Computed values

At the r²SCAN level, Ba6AlIn3O12 (space group Amm2) (remark: doubtful: the cell and its end members may not have kept one structure) shows a mixing energy relative to Ba3In2O6 and Ba3Al2O6 in the I4/mmm structure of 4.909 meV atom⁻¹.

According to r2SCANh, Ba3AlInO6 (space group Cmcm) (remark: doubtful: it includes the strain energy of another functional's geometry) has a mixing energy relative to Ba3In2O6 and Ba3Al2O6 in the I4/mmm structure of -15.47 meV atom⁻¹.

At the r²SCAN level, Ba6Al3InO12 (space group Amm2) (remark: doubtful: the cell and its end members may not have kept one structure) shows a mixing energy relative to Ba3In2O6 and Ba3Al2O6 in the I4/mmm structure of 3.839 meV atom⁻¹.